r²SCAN+SOC run on LaY2Co6 [P6/mmm] finished: Co orbital moment for magnetization along the c axis = 0.057 Bohr magnetons
r²SCAN+SOC run on FeRh8 [I4/mmm] finished: Fe orbital moment for magnetization along the c axis = 0.062 Bohr magnetons, orbital moment μL of Fe for spins parallel to the a axis = 0.061 Bohr magnetons
r²SCAN+SOC run on Ni3CoSc2 [P63/mmc, #194] finished: orbital moment μL of Sc with magnetisation parallel to [120] = -0.005 Bohr magnetons, orbital moment μL of Ni with magnetisation parallel to [120] = 0.017 Bohr magnetons
r²SCAN+SOC run on MnSc2GeSi [C2/m, #12] finished: Mn orbital moment for magnetization along the b axis = 0.013 Bohr magnetons, m_orb(Mn) for M ∥ [0.83 0 1] = 0.010 Bohr magnetons
r²SCAN+SOC run on AlMn2MgGe2 [P4mm, #99] finished: Mn orbital moment for magnetization along the c axis = 0.014 Bohr magnetons, orbital moment μL of Mn for spins parallel to the a axis = 0.019 Bohr magnetons
r²SCAN+SOC run on Cr3NiMg2S8 [R-3m, #166] finished: Cr orbital moment for magnetization along the c axis = -0.015 Bohr magnetons, orbital moment μL of Cr for spins parallel to the a axis = -0.017 Bohr magnetons
r²SCAN+SOC run on MnCoGa2 [P4/mmm] finished: Mn orbital moment for magnetization along the c axis = 0.019 Bohr magnetons, Co orbital moment for magnetization along the c axis = 0.025 Bohr magnetons, orbital moment μL of Mn for spins parallel to the a axis = 0.010 Bohr magnetons
r²SCAN+SOC run on PdRhFe2 [P4/mmm, #123] finished: Fe orbital moment for magnetization along the c axis = 0.068 Bohr magnetons, Rh orbital moment for magnetization along the c axis = 0.068 Bohr magnetons, Pd orbital moment for magnetization along the c axis = 0.042 Bohr magnetons, orbital moment μL of Fe for spins parallel to the a axis = 0.065 Bohr magnetons, orbital moment μL of Rh for spins parallel to the a axis = 0.060 Bohr magnetons, orbital moment μL of Pd for spins parallel to the a axis = 0.034 Bohr magnetons